First-principles data

Formula & Space group & Theory & Result \\
\hline
NiMoO4 & Cmcm & r²SCAN+U & minimum molybdenum–oxygen bond distance d_min 1.73 Å; minimum nickel–oxygen bond distance d_min 2.03 Å \\
2H-NbS2 & - & r²SCAN+rVV10 & minimum niobium–sulfur bond distance d_min 2.48 Å \\
Ba3Tm4O9 & R32 & r2SCAN & minimum thulium–oxygen bond distance d_min 2.17 Å; minimum barium–oxygen bond distance d_min 2.69 Å \\
LiOH & P4/nmm & r²SCAN+rVV10 & minimum oxygen–hydrogen bond distance d_min 0.96 Å; minimum lithium–oxygen bond distance d_min 1.94 Å \\
Ag6SeF12 & R-3 & r2SCAN & minimum selenium–fluorine bond distance d_min 1.94 Å; minimum silver–fluorine bond distance d_min 2.19 Å \\
La3Y5O12 & P1 & r2SCAN & minimum yttrium–oxygen bond distance d_min 2.25 Å; minimum lanthanum–oxygen bond distance d_min 2.35 Å \\
KSrPO4 & Pnma & r2SCAN & minimum phosphorus–oxygen bond distance d_min 1.54 Å; minimum strontium–oxygen bond distance d_min 2.57 Å; minimum potassium–oxygen bond distance d_min 2.66 Å \\
Lu4Zr3O12 & P-1 & r2SCAN & minimum zirconium–oxygen bond distance d_min 2.05 Å; minimum lutetium–oxygen bond distance d_min 2.17 Å \\
Hg2CdZnS4 & I-42m & r2SCAN & minimum zinc–sulfur bond distance d_min 2.34 Å; minimum cadmium–sulfur bond distance d_min 2.55 Å; minimum mercury–sulfur bond distance d_min 2.56 Å \\
Ba3MnSb2O9 & C2/c & r²SCAN+U & minimum antimony–oxygen bond distance d_min 1.93 Å; minimum manganese–oxygen bond distance d_min 2.15 Å; minimum barium–oxygen bond distance d_min 2.83 Å \\
Hf2Se3S3 & Pm & r²SCAN+rVV10 & minimum S–S interatomic distance 2.09 Å; minimum selenium–sulfur bond distance d_min 2.23 Å; minimum hafnium–sulfur bond distance d_min 2.59 Å; minimum hafnium–selenium bond distance d_min 2.71 Å \\
In4Se3S2 & C2/m & r²SCAN+rVV10 & minimum indium–sulfur bond distance d_min 2.61 Å; minimum indium–selenium bond distance d_min 2.77 Å \\
MgHgS2 & Pmc21 & r2SCAN & minimum magnesium–sulfur bond distance d_min 2.45 Å; minimum mercury–sulfur bond distance d_min 2.57 Å \\
Ag2HgGeTe4 & I-42m & r²SCAN+rVV10 & minimum germanium–tellurium bond distance d_min 2.62 Å; minimum silver–tellurium bond distance d_min 2.74 Å; minimum mercury–tellurium bond distance d_min 2.86 Å \\
orthorhombic Tb2TiO5 & - & r2SCAN & minimum titanium–oxygen bond distance d_min 1.77 Å; minimum terbium–oxygen bond distance d_min 2.28 Å \\
ZnMnTe2 & P-4m2 & r²SCAN+rVV10 & minimum zinc–tellurium bond distance d_min 2.64 Å; minimum manganese–tellurium bond distance d_min 2.70 Å \\
MnSiF6 & R-3 & r²SCAN+U & minimum silicon–fluorine bond distance d_min 1.69 Å; minimum manganese–fluorine bond distance d_min 2.12 Å \\
brucite-type Cd(OH)2 & - & r²SCAN+rVV10 & minimum oxygen–hydrogen bond distance d_min 0.97 Å; minimum cadmium–oxygen bond distance d_min 2.30 Å \\
InTaO3 & C2/m & r2SCAN & minimum tantalum–oxygen bond distance d_min 1.86 Å; minimum indium–oxygen bond distance d_min 2.25 Å \\
AsTeSe3 & P21/m & r²SCAN+rVV10 & minimum arsenic–selenium bond distance d_min 2.50 Å; minimum tellurium–selenium bond distance d_min 2.66 Å \\
Mg2Nb2O7 & C2/m & r2SCAN & minimum niobium–oxygen bond distance d_min 1.83 Å; minimum magnesium–oxygen bond distance d_min 2.02 Å \\
In2HfF6 & P-3m1 & r²SCAN+rVV10 & minimum hafnium–fluorine bond distance d_min 2.00 Å; minimum indium–fluorine bond distance d_min 2.29 Å \\
WMoSe4 & Cmm2 & r²SCAN+rVV10 & minimum tungsten–selenium bond distance d_min 2.52 Å; minimum molybdenum–selenium bond distance d_min 2.53 Å \\
KScF4 & C2/m & r2SCAN & minimum scandium–fluorine bond distance d_min 1.95 Å; minimum potassium–fluorine bond distance d_min 2.64 Å \\